First-principles data

A neutral Nb-site vacancy in CHfNNb (space group R3m, #160) (relative to the pure elements, supercell of 28 atoms) was studied in PBE (remark: doubtful: it includes the strain energy of another functional's geometry), where its formation enthalpy equals 3.15 eV.
Within PBEsol, PdSSe (space group Pca2_1, #29) (remark: without LO-TO splitting) is found to have a highest phonon wavenumber at q = 0 (without LO–TO splitting) of 372 cm^-1.